First-principles data

Calculations on Co(PO4)(OH) in P-1 with r²SCAN+U yield a formation energy relative to the convex hull of 127 meV/atom and a theoretical density of 3.72 g/cm³.
Calculations on RbMnVCl6 in C2 with r²SCAN+U+rVV10 yield a hole effective mass along the b axis of 6.2 m0, an effective mass of holes at 4° to the a-axis of 11 m0 and a hole mass 4° off the ab-plane normal of 45 m0.
Calculations on La2MnIr3As4 in P-4m2 with r2SCAN yield an absolute value of the spin moment μS at the Mn site (SOC included) of 3.79 μB.
With r2SCAN, we obtain for ScZr7 in Fm-3m an imaginary part of the dielectric constant due to interband transitions at 0.5 eV of 52, an imaginary part of the dielectric constant due to interband transitions at 0.75 eV of 44, an imaginary part of the dielectric constant due to interband transitions at 1 eV of 37, an imaginary part of the dielectric constant due to interband transitions at 1.25 eV of 28, an imaginary part of the dielectric constant due to interband transitions at 1.5 eV of 24 and an imaginary part of the dielectric constant due to interband transitions at 2 eV of 18.
With r²SCAN+rVV10, we obtain for CoPtS4 in C2/m an electronic density of states at the Fermi level N(EF) of 0.25 per eV per atom.
Calculations on Pt9Cu2Zn in P4/mmm with r2SCAN yield an imaginary part of the dielectric constant due to interband transitions at 3 eV of 10 and an imaginary part of the dielectric constant due to interband transitions at 5 eV of 4.5.
Calculations on CaNiGeSi2 in I4mm with r2SCAN yield an average interband ε₂ between 800 and 2500 nm of 38.
With r2SCAN, we obtain for Mg5Ir4Sn in C2/m a bare intraband plasma frequency ħω_p of 4.16 eV, a smallest principal value of unscreened ħω_p of 3.71 eV, a first (lowest) plasmon energy of 18.11 eV, a plasmonic FOM (−Re ε/Im ε) at 633 nm of 0.44, an absorptance averaged over the solar spectrum in the opaque limit of 38 % and a visible light transmittance of a 10 nm film of 30 %.